First-principles data

CuO [P42/mmc], -4.5% biaxial strain in the (001) plane by CHGNet 0.3.0 (machine-learned potential) => energy relative to the unstrained cell 18.55 meV/atom, mean in-plane stress, positive in tension -6.158 GPa
ordered Sn0.5Si0.5O2 [Cmmm], +1% biaxial strain in the (001) plane, other dimensions held by rigid-ion Morse (force field) => energy relative to the unstrained cell 3.739 meV/atom, mean in-plane stress, positive in tension 5.801 GPa
Ga4Se3S, sheet, -1% biaxial strain in its plane by PBEsol => energy relative to the unstrained cell 2.162 meV/atom, mean in-plane stress, positive in tension -1.023 N/m
Ba2TiSnO6 [P4mm], -0.5% biaxial strain in the (001) plane by rigid-ion Morse (force field) (remark: doubtful) => energy relative to the unstrained cell 0.559 meV/atom, mean in-plane stress, positive in tension -1.348 GPa
WMoO6 [P4mm], -0.8% uniaxial strain along [100] by BLYP => energy relative to the unstrained cell 0.595 meV/atom, uniaxial stress, positive in tension -1.575 GPa
MnCoSeTe [P3m1], +1% uniaxial strain along [0001] by PET-OMat-S (machine-learned potential) => energy relative to the unstrained cell 0.327 meV/atom, uniaxial stress, positive in tension 0.567 GPa
wurtzite InAs [P63mc], -0.5% biaxial strain in the (11-20) plane by LDA => energy relative to the unstrained cell 0.450 meV/atom, mean in-plane stress, positive in tension -0.535 GPa
LiF, -0.5% biaxial strain in the (001) plane by PET-OMAD-S (machine-learned potential) => energy relative to the unstrained cell 0.208 meV/atom, mean in-plane stress, positive in tension -0.834 GPa
In2GaAlN4 [P3m1], +1.5% biaxial strain in the (11-20) plane by PET-OMAD-S (machine-learned potential) => energy relative to the unstrained cell 5.392 meV/atom, mean in-plane stress, positive in tension 4.330 GPa
WS2, nanosheet, +1% biaxial strain in its plane by Stillinger-Weber (force field) => energy relative to the unstrained cell 2.699 meV/atom, mean in-plane stress, positive in tension 1.495 N/m
Hg4SSeTe2 [P3m1], +0.8% uniaxial strain along [0001] by r²SCAN => energy relative to the unstrained cell 0.359 meV/atom, uniaxial stress, positive in tension 0.469 GPa
CdZnSn4O10 [Amm2], -1% biaxial strain in the (010) plane by LDA => energy relative to the unstrained cell 2.082 meV/atom, mean in-plane stress, positive in tension -2.540 GPa
BaSrTi2O6 [Amm2], +1% uniaxial strain along [100], other dimensions held by rigid-ion Morse (force field) (remark: doubtful) => energy relative to the unstrained cell 0.916 meV/atom, uniaxial stress, positive in tension 2.282 GPa
HfMoO5 [C2/m], -0.8% uniaxial strain along [100] by PBEsol => energy relative to the unstrained cell 0.584 meV/atom, uniaxial stress, positive in tension -1.591 GPa
Pb4C3Ge [P-4m2], -2% biaxial strain in the (001) plane by r²SCAN (remark: doubtful) => energy relative to the unstrained cell 6.043 meV/atom
Al2Cu [P-3m1], +1% uniaxial strain along [1-100] by EAM (force field) (remark: doubtful: it relaxed to a cell whose proportions differ from the given one's by over 8%) => energy relative to the unstrained cell 0.485 meV/atom, uniaxial stress, positive in tension 1.105 GPa
α-GeTe, +1% biaxial strain in the (0001) plane by LDA => energy relative to the unstrained cell 1.603 meV/atom, mean in-plane stress, positive in tension 1.018 GPa
InGaS2, sheet, +1.5% uniaxial strain in its plane, at right angles to a shortest lattice vector by PBEsol => energy relative to the unstrained cell 1.200 meV/atom, uniaxial stress, positive in tension 0.941 N/m
In2GaAs2Sb [Imm2], +0.75% biaxial strain in the (001) plane by PBE => energy relative to the unstrained cell 0.697 meV/atom, mean in-plane stress, positive in tension 0.518 GPa
C40 WSi2, -3.6% biaxial strain in the (0001) plane by PET-OMat-S (machine-learned potential) => energy relative to the unstrained cell 46.24 meV/atom, mean in-plane stress, positive in tension -16.88 GPa
Co3Mn [Pm-3m], +1% biaxial strain in the (001) plane, other dimensions held by MACE-MPA-0 (machine-learned potential) => energy relative to the unstrained cell 2.121 meV/atom, mean in-plane stress, positive in tension 2.976 GPa
MnCoFe2 [C2/m], +3.38% shear strain between [100] and [010] by MEAM (force field) => energy relative to the unstrained cell 3.075 meV/atom, shear stress 1.957 GPa
GaAlAsSb [R3m], +2% uniaxial strain along [0001] by PET-OMat-S (machine-learned potential) => energy relative to the unstrained cell 3.317 meV/atom, uniaxial stress, positive in tension 1.955 GPa
ScAlGa6O12 [P1], +1.5% biaxial strain in the (001) plane, other dimensions held by PBE => energy relative to the unstrained cell 5.135 meV/atom, mean in-plane stress, positive in tension 4.867 GPa